Simulation summary

Compound  Case  Functional  Remark  Quadrupole coupling C_Q of ¹¹⁵In [MHz]  Field-gradient asymmetry η
amorphous oxide of In and Ga in the atomic ratio 3:1  In atom (bonded to 4 O; to 5 O without the defect; 2.17 Å from the defect) at an O vacancy holding one H (charge -1; as H on metal; the missing O was bonded to 4 In; nearest metals Ga at 1.6 Å, In at 2.2 Å, In at 2.3 Å, In at 2.6 Å and In at 3.7 Å)  DFT-r2SCAN  such values missed their lab check, which had only other elements; a learned potential made the glass; it may ionize in a larger cell; metals trap two of the electrons, and in HSE06 such forms are almost never as stable as charge +1  327  0.24
amorphous InGaZnO4 quenched at 270 K/ps  In atom (bonded to 5 O; 3.28 Å from the defect) at interstitial H (charge -1; as a hydroxyl; nearest metals Ga at 2.3 Å, Ga at 2.8 Å, In at 3.3 Å, In at 3.3 Å and In at 3.6 Å)  DFT-r2SCAN  such values missed their lab check, which had only other elements; a learned potential made the glass; metals trap two of the electrons, and in HSE06 such forms are almost never as stable as charge +1  339  0.26